isolated Sb adatom at a close-packed step edge of W(110); r2SCAN+rVV10 (remark: the slab's magnetism may be an artefact); nearest-neighbor W distance at the step foot: 2.80 angstrom; q_B at the foot of the step: -0.39 e; magnitude of the Hirshfeld spin moment at the step's foot: 0.00 μB